Simulation summary

Task: estimate the r2SCAN meta-GGA result for orthorhombic Co3As (#63).
Answer: imaginary part of the interband dielectric function at 3 eV 12 and imaginary part of the interband dielectric function at 5 eV 7.0